Computed values

| Compound | Space group | Functional | Remark | Mixing enthalpy with respect to Pm3̄m Ni₃Ge and Pm3̄m Ni₃Ga [meV/atom] |
|---|---|---|---|---|
| Ni9Ga2Ge | P-3m1 | HSE06 | doubtful | -26.84 |